First-principles data

compound & symmetry & method & result \\
\hline
Ba2SmRuO6 & Fm-3m & r2SCAN & mean electron effective mass 0.83 electron masses \\
half-Heusler ZrPdSn & - & r2SCAN & distance to the next valence band 0.00 eV \\
Ra3V2S8 & R-3m & r²SCAN+rVV10 & nearest neighbours (V–S) 2.13 Å; nearest neighbours (Ra–S) 3.17 Å \\
Zr3Rh5 & Cmcm & r2SCAN & states at the Fermi level per eV per atom of its element (Zr 4d) 0.25; states at the Fermi level per eV per atom of its element (Rh 4d) 0.33 \\
Eu2RhCuIn4 & Amm2 & r2SCAN & volume 22.9 Å³ per atom \\
Co2NiGaN & P4/mmm & r2SCAN & bulk modulus 218 GPa \\
Cs3Au3Tl & C2/m & r2SCAN & formation energy -0.30 eV per atom \\
NbV2S & Cmcm & r2SCAN & colour CIELAB (L*) 80; colour CIELAB (a*) 0.00; colour CIELAB (b*) 2; colour CIELAB (C*) 2 \\